When an individual Hf atom on an uncovered MgO(100) substrate is calculated with r2SCAN+rVV10, the distance to the nearest O atom (at its lowest site) is 1.93 Å, the height above the clean surface's outermost atom (at its lowest site) is 2.17 Å, the Bader charge (at its lowest site) is -0.04 e and the magnitude of its Hirshfeld spin moment (at its lowest site) is 0.00 μB. We ran r2SCAN+rVV10 on a single Zr adatom on the bare wurtzite ZnO(10-10) surface (remark: a lower site may have been missed; the adatom is metastable, as it's lower once it enters or rearranges the surface; may depend on the cell and k-mesh) and found that its distance to the nearest O atom (at its lowest site) is 1.87 Å, its height above the clean surface's outermost atom (at its lowest site) is 1.34 Å, its Bader charge (at its lowest site) is 1.54 e and its magnitude of its Hirshfeld spin moment (at its lowest site) is 0.85 μB.